Within hybrid DFT (HSE06), a complex of a substitutional Cl impurity at the C site and a substitutional vanadium impurity at the Si site in 4H-SiC (4H polytype, charge +3, spin 1/2, on the quasi-cubic site of C and the quasi-cubic site of Si, about Cs symmetry, nucleus: Cl with 3 Si at 2.30 to 2.31 Å and 1 V at 2.47 Å, part of the defect, 2.47 Å from the atom with the most spin) (remark: the isotropic part lacks core polarization; in a test radical the isotropic part was over 25% off the all-electron value) is found to have an isotropic part of the ³⁵Cl hyperfine interaction of -4.56 MHz and an anisotropic HFCC b for ³⁵Cl (A∥ = a_iso + 2b) of -0.62 MHz.